Crystal & Case & Method & Remark & Result \\
\hline
gaseous AlH(OtBu) & name: (tert-butoxo)hydridoaluminium & B2GP-PLYP-D3(BJ)//ωB97X-D3(BJ) & not checked against measurements & IP_vert 7.39 eV; adiabatic ionization potential with rearrangement of the cation 6.60 eV; vertical electron affinity (VEA) 0.62 eV; EA_ad 1.02 eV; VDE (anion) 1.39 eV \\
gaseous InMe2(NMe2) & name: (dimethylamido)dimethylindium & PBE0-D3(BJ)//ωB97X-D3(BJ) & not checked against measurements & IP_vert 7.32 eV; adiabatic ionization potential 6.80 eV; EA_ad 0.32 eV; VDE (anion) 1.04 eV \\
gaseous GaMe2(GeH3) & name: (germyl)dimethylgallium & B2GP-PLYP-D3(BJ)//ωB97X-D3(BJ) & not checked against measurements & IP_vert 9.01 eV; adiabatic ionization potential 8.09 eV; EA_ad 0.40 eV; VDE (anion) 1.19 eV \\
gaseous Ru(EtCp)Me(CO) & name: carbonyl(ethylcyclopentadienyl)(methyl)ruthenium & r2SCAN-D4//ωB97X-D3(BJ) & not checked against measurements & IP_vert 7.41 eV; adiabatic ionization potential 7.02 eV; vertical electron affinity (VEA) 0.90 eV; EA_ad 1.37 eV; VDE (anion) 1.68 eV \\
gaseous RuClBr2 & name: dibromochlororuthenium & r2SCAN-D4//ωB97X-D3(BJ) & not checked against measurements & IP_vert 8.99 eV; vertical electron affinity (VEA) 2.78 eV; EA_ad 3.41 eV; VDE (anion) 3.76 eV \\
gaseous nPrOH & name: 1-propanol & r2SCAN-D4//ωB97X-D3(BJ) & this method's mean absolute error is over its lab check's limit & IP_vert 10.11 eV \\
gaseous TiCl(NH3) & name: amminechlorotitanium & r2SCAN-D4//ωB97X-D3(BJ) & not checked against measurements; a ground state's spin is unsure; an electronic state is unsure & IP_vert 6.23 eV \\
gaseous InMe(NMe2)2 & name: bis(dimethylamido)(methyl)indium & PBE0-D3(BJ)//ωB97X-D3(BJ) & not checked against measurements & IP_vert 6.99 eV; adiabatic ionization potential 6.79 eV; EA_ad 0.57 eV; VDE (anion) 1.25 eV \\
gaseous InCl2(PH3) & name: dichloro(phosphine)indium & PBE0-D3(BJ)//ωB97X-D3(BJ) & not checked against measurements & IP_vert 8.07 eV; adiabatic ionization potential 6.99 eV; vertical electron affinity (VEA) 2.02 eV; EA_ad 2.90 eV; VDE (anion) 3.54 eV \\
gaseous SnHBr2 & name: dibromohydridotin & CCSD(T)//ωB97X-D3(BJ) & not checked against measurements & IP_vert 8.78 eV; adiabatic ionization potential 7.94 eV; vertical electron affinity (VEA) 2.62 eV; EA_ad 3.34 eV; VDE (anion) 3.76 eV \\
gaseous GaFI & name: fluoroiodogallium & r2SCAN-D4//ωB97X-D3(BJ) & not checked against measurements & IP_vert 9.13 eV; adiabatic ionization potential 8.25 eV; EA_ad 2.95 eV \\
gaseous TaO(OMe)2 & name: dimethoxooxotantalum & r2SCAN-D4//ωB97X-D3(BJ) & not checked against measurements & IP_vert 7.75 eV; adiabatic ionization potential 7.18 eV; vertical electron affinity (VEA) 0.73 eV; EA_ad 0.85 eV; VDE (anion) 0.95 eV \\
gaseous SiH2FBr & name: bromofluorosilane & r2SCAN-D4//ωB97X-D3(BJ) & this method's mean absolute error is over its lab check's limit & IP_vert 10.95 eV \\
gaseous CH2CN & name: cyanomethyl radical & CCSD(T)//ωB97X-D3(BJ) & not checked against measurements & IP_vert 10.25 eV; vertical electron affinity (VEA) 1.47 eV; VDE (anion) 1.58 eV \\
gaseous SiCl2(NHMe2) & name: dichloro(dimethylamine)silicon & r2SCAN-D4//ωB97X-D3(BJ) & not checked against measurements & IP_vert 8.04 eV; adiabatic ionization potential 7.22 eV; EA_ad (anion is a loosely bound fragment complex) 0.48 eV; vertical detachment energy of the anion (weakly bound fragments) 2.64 eV \\
gaseous Ni(acac) & name: (acetylacetonato)nickel & r2SCAN-D4//ωB97X-D3(BJ) & not checked against measurements & IP_vert 7.22 eV; adiabatic ionization potential 7.10 eV; vertical electron affinity (VEA) 0.47 eV; EA_ad 0.51 eV; VDE (anion) 0.87 eV \\
gaseous Ta(OH)3 & name: trihydroxotantalum & CCSD(T)//ωB97X-D3(BJ) & not checked against measurements & IP_vert 6.44 eV; adiabatic ionization potential 6.36 eV \\
gaseous ZnH(vinyl) & name: hydrido(vinyl)zinc & CCSD(T)//ωB97X-D3(BJ) & not checked against measurements & IP_vert 10.22 eV; adiabatic ionization potential 9.33 eV \\
gaseous BF2Br & name: bromodifluoroborane & ωB97M-V//ωB97X-D3(BJ) & - & IP_vert 11.68 eV; adiabatic ionization potential 11.34 eV \\
gaseous Ru(CO)2(PF3) & name: dicarbonyl(trifluorophosphine)ruthenium & PBE0-D3(BJ)//ωB97X-D3(BJ) & not checked against measurements & IP_vert 8.07 eV; adiabatic ionization potential 7.34 eV; vertical electron affinity (VEA) 1.64 eV; EA_ad 2.06 eV; VDE (anion) 2.54 eV \\
gaseous AlMe(NHtBu) & name: (tert-butylamido)(methyl)aluminium & CCSD(T)//ωB97X-D3(BJ) & not checked against measurements & IP_vert 7.01 eV; adiabatic ionization potential 5.90 eV; vertical electron affinity (VEA) 0.71 eV; EA_ad 1.06 eV; VDE (anion) 1.31 eV \\
gaseous SiMe(OEt) & name: ethoxo(methyl)silicon & CCSD(T)//ωB97X-D3(BJ) & not checked against measurements & IP_vert 8.36 eV; adiabatic ionization potential 7.89 eV \\
gaseous ZnEt(iBu) & name: ethyl(isobutyl)zinc & ωB97M-V//ωB97X-D3(BJ) & - & IP_vert 8.60 eV \\
gaseous Ru(CO)3 & name: tricarbonylruthenium & r2SCAN-D4//ωB97X-D3(BJ) & not checked against measurements & IP_vert 8.23 eV; adiabatic ionization potential 7.69 eV; vertical electron affinity (VEA) 1.64 eV; EA_ad 2.00 eV; VDE (anion) 2.26 eV \\
gaseous MoHCl & name: chlorohydridomolybdenum & CCSD(T)//ωB97X-D3(BJ) & not checked against measurements & IP_vert 8.67 eV; adiabatic ionization potential with rearrangement of the cation 8.09 eV; vertical electron affinity (VEA) 1.13 eV; EA_ad 1.86 eV; VDE (anion) 2.62 eV \\
gaseous BiO & name: bismuth monoxide & B2GP-PLYP-D3(BJ)//ωB97X-D3(BJ) & not checked against measurements & IP_vert 7.93 eV; adiabatic ionization potential 8.03 eV; vertical electron affinity (VEA) 0.97 eV; EA_ad 1.14 eV; VDE (anion) 1.08 eV \\
gaseous BH(NEtMe) & name: (ethylmethylamido)hydridoboron & PBE0-D3(BJ)//ωB97X-D3(BJ) & not checked against measurements & IP_vert 7.55 eV; adiabatic ionization potential 6.30 eV \\
gaseous GaMeCl2 & name: dichloro(methyl)gallium & r2SCAN-D4//ωB97X-D3(BJ) & this method's mean absolute error is over its lab check's limit & IP_vert 10.55 eV \\
gaseous VMe4 & name: tetramethylvanadium & PBE0-D3(BJ)//ωB97X-D3(BJ) & not checked against measurements & IP_vert 7.34 eV; adiabatic ionization potential 7.11 eV; vertical electron affinity (VEA) 1.08 eV; EA_ad 1.52 eV; VDE (anion) 1.86 eV \\
gaseous Al(NH2) & name: amidoaluminium & PBE0-D3(BJ)//ωB97X-D3(BJ) & - & IP_vert 8.41 eV \\
gaseous VF3 & name: vanadium trifluoride & B2GP-PLYP-D3(BJ)//ωB97X-D3(BJ) & not checked against measurements & IP_vert 10.37 eV; adiabatic ionization potential 10.02 eV; vertical electron affinity (VEA) 1.33 eV; EA_ad 1.78 eV; VDE (anion) 2.35 eV \\
gaseous P(OEt)2 & name: diethoxophosphorus & r2SCAN-D4//ωB97X-D3(BJ) & not checked against measurements & IP_vert 7.43 eV; adiabatic ionization potential 6.31 eV; vertical electron affinity (VEA) 0.17 eV; EA_ad 0.47 eV; VDE (anion) 0.72 eV \\